Computed values

With DFT (r2SCAN), we obtain for one impact of a neutral 25 eV H atom on clean W(110) (incident along the normal, aimed at a point 0.1 Å from the highest W atom, on a line that passes 0.10 Å from W at the top and 1.48 Å from W 2.1 Å below the top, slab at 0 K, at the moment of the greatest force on the projectile) (remark: not checked against measurements; one trajectory, not a mean; leaves out the loss to the electrons, which may be larger) a potential energy (relative to the slab at rest and the projectile far away) of 24.71 eV. With RPBE on r2SCAN geometries, we obtain for one impact of a neutral 6.8 eV Xe atom on clean Pt(111) (incident at 30° from the normal, on a line that passes 1.24 Å from Pt at the top and 1.32 Å from Pt at the top, slab at 0 K, at the moment of the greatest force on the projectile) (remark: not checked against measurements; one trajectory, not a mean) a potential energy (relative to the slab at rest and the projectile far away) of 4.04 eV. Calculations on one impact of a neutral 50 eV Ar atom on bare Si(100), with buckled dimers (p(2×2)) (incident at 75° from the normal, on a line that passes 0.90 Å from Si at the top and 1.96 Å from Si 0.7 Å below the top, slab at 0 K, at the moment of the greatest force on the projectile) with r2SCAN+rVV10 on r2SCAN geometries (remark: not checked against measurements; one trajectory, not a mean) yield a potential energy (relative to the slab at rest and the projectile far away) of 9.36 eV. Calculations on one impact of a neutral 25 eV H atom on fluorinated monoclinic HfO2(-111) surface with 18.3 F atoms per nm² (incident along the normal, aimed at a point 0.1 Å from the highest Hf atom, on a line that passes 0.54 Å from F 1.8 Å above the top and 0.10 Å from Hf at the top, slab at 0 K, at the moment of the greatest force on the projectile) with DFT (r2SCAN) (remark: not checked against measurements; one trajectory, not a mean) yield a potential energy (relative to the slab at rest and the projectile far away) of 11.68 eV.